amorphous Ti72N18O10 (melt-quenched) was studied in PBEsol (remark: a learned potential made the glass), where its smallest distance between two oxygen atoms equals 2.39 Å, its shortest O–N nearest-neighbor distance equals 2.46 Å, its shortest O–Ti nearest-neighbor distance equals 1.88 Å, its smallest distance between two nitrogen atoms equals 2.65 Å, its shortest N–Ti nearest-neighbor distance equals 1.90 Å and its smallest distance between two titanium atoms equals 2.37 Å.

Within PBEsol, Ni36Al54O10 with an amorphous structure (melt-and-quench method) (remark: its elements have begun to separate, so it may depend on the cell's size; a learned potential made the glass) is found to have a smallest distance between two oxygen atoms of 2.42 Å, a shortest O–Ni nearest-neighbor distance of 2.50 Å, a shortest O–Al nearest-neighbor distance of 1.74 Å, a smallest distance between two nickel atoms of 2.25 Å, a shortest Ni–Al nearest-neighbor distance of 2.25 Å and a smallest distance between two aluminum atoms of 2.49 Å.